Sr2Si5N8 [Pmn21]
functional: r2SCAN
remark: signs depend on the cell's orientation
piezoelectric strain coefficient (d15): 1.4 pC/N
piezoelectric strain coefficient (d24): 0.9 pC/N
piezoelectric strain coefficient (d31): 0.3 pC/N
piezoelectric strain coefficient (d32): -0.2 pC/N
piezoelectric strain coefficient (d33): -0.1 pC/N

cadmium hexacyanoruthenate(II) (Cd2Ru(CN)6) [P-31m], CB electrons
functional: r²SCAN with spin–orbit coupling
Seebeck coefficient at 600 K (doping 1e+18 per cm³): -572 μV/K
Seebeck coefficient at 600 K (doping 1e+19 per cm³): -376 μV/K
Seebeck coefficient at 600 K (doping 1e+20 per cm³): -197 μV/K
Seebeck coefficient at 600 K (doping 1e+21 per cm³): -106 μV/K

β-lithium metatitanate [C2/c], 300 K
functional: r2SCAN
median free path (heat carriers): 7.9 nm
median speed (heat carriers): 5.0 km/s
median lifetime (heat carriers): 1.5 ps

Pb2(SeO4)F2 [C2/c]
functional: r2SCAN
computed least direct gap: 3.96 eV
computed band gap with spin-orbit coupling: 3.50 eV

TeSe5 [C2], 600 K
functional: r²SCAN+rVV10
cubic forces at classical thermal displacements percent of harmonic: 28
four phonon percent of heat carrying phonons scattering: 16
tunnelling percent of conductivity: 17

K3Ta3O6(BO3)2 [P-62m]
functional: r2SCAN
highest phonon frequency: 1417 cm-1
highest longitudinal phonon frequency at gamma: 1417 cm-1
mean phonon frequency: 408 cm-1
Debye temperature of the mean phonon frequency: 784 K
widest phonon gap: 154 cm-1
zero point energy: 76.0 meV/atom

cubic perovskite CsYbF3 [Pm-3m], valence-band holes
functional: HSE06 with spin–orbit coupling
remark: The holes are so heavy that they may hop rather than move in bands, which the calculation assumes
Seebeck coefficient at 900 K (doping 1e+18 per cm³): -599 μV/K
Seebeck coefficient at 900 K (doping 1e+20 per cm³): 530 μV/K
Seebeck coefficient at 900 K (doping 1e+21 per cm³): 335 μV/K

KLaP2S6 [P21/c], 600 K
functional: r2SCAN
median speed (heat carriers along the worst direction): 0.88 km/s
median lifetime (heat carriers along the worst direction): 4.9 ps

Si7C [P-43m], CB electrons
functional: r²SCAN with spin–orbit coupling
remark: The undoped crystal's own electrons and holes change the coefficient by 10 μV/K or more up to 10¹⁹ per cm³ at 300 K, up to 10²⁰ at 600 K and up to 10²⁰ at 900 K, and the second set's often at heavier doping and lower temperature too. Those values, of which some even have their sign reversed, hang on the overlap, and on giving electrons and holes the same relaxation time. r2SCAN can close a real gap. HSE06 gives these bands a gap of 0.20 eV
Seebeck coefficient at 600 K (doping 1e+18 per cm³): 49 μV/K
Seebeck coefficient at 600 K (doping 1e+19 per cm³): 42 μV/K
Seebeck coefficient at 600 K (doping 1e+20 per cm³): -32 μV/K
Seebeck coefficient at 600 K (doping 1e+21 per cm³): -53 μV/K

BaBi2SnS6 [R3]
functional: r²SCAN+rVV10 and r²SCAN
strongest infrared line: 158 cm-1
strongest infrared line's intensity: 1627 km/mol
total infrared intensity: 8133 km/mol
highest polar longitudinal frequency: 319 cm-1

Tl2ZrS3 [P21/m], at 300 K
functional: r²SCAN+rVV10
frequency below which heat is carried in 100 nm grains (50%): 41 cm-1
frequency below which heat is carried in 100 nm grains (90%): 203 cm-1

barium oxide (BaO) [P63/mmc]
functional: r²SCAN+rVV10
energy above hull: 69 meV/atom
cohesive energy: 5.30 eV/atom
density: 5.19 g/cm³
measured: BaO (Fm-3m): cohesive energy = 5.09 eV per atom; BaO (rock salt, Fm-3m): density = 6.001 g/cm³ (296 K, X-ray density)